DFT results

PtNiCu2 (I-4m2) by HSE (remark: doubtful: it includes the strain energy of another functional's geometry) => formation energy 0.0 eV/atom
BiGaO₃ (#2), neutral missing Bi atom (VBi), 30-atom supercell by HSE (remark: doubtful: it relaxed to a cell whose proportions differ from the given one's by over 8%) => calculated widest gap near the Fermi level 2.215 eV, calculated gap between filled and empty levels 2.215 eV, net spin moment of the cell 3 μB, largest spin moment on one atom 0.842 μB
ordered In₀.₇₅Ga₀.₂₅As₀.₇₅Sb₀.₂₅ (#1), neutral As self-interstitial (Asᵢ), 32-atom host supercell, chemical potentials taken from the elemental phases by LDA (remark: doubtful: it includes the strain energy of another functional's geometry) => formation energy 1.6 eV
TaPt₂Se₆ (#164), vanadium substitutional on Ta, sublattice concentration 1/4 by r²SCAN+D3(BJ) => lattice constant a 3.660 Å, lattice constant c 17.02 Å, mean distance from the doped site to its 6 nearest neighbours 2.611 Å, change in volume per atom -0.510 %
Ge9Si7 (Cm), As substituting for Ge (site 8 of 9), 1 in 18 by PET-OMAD-S (machine-learned potential) => substitution energy 0.4 eV
ZrNbMoN₃ (#164) by r²SCAN => density of states within about 0.4 eV of the Fermi level 0.396 states/eV per atom
ordered Hf₀.₅Zr₀.₅TaSe₄ (#8), vanadium substitutional on Ta (site 2 of 2), sublattice concentration 1/4 by r²SCAN+rVV10 (remark: doubtful) => substitution energy -0.2 eV
MnPtCu2 (I-4m2), Zn substituting for Cu (site 1 of 2), 1 in 16 by r²SCAN => lattice constant a 3.797 Å, lattice constant c 7.350 Å, mean distance from the doped site to its 12 nearest neighbours 2.672 Å, change in volume per atom 0.538 %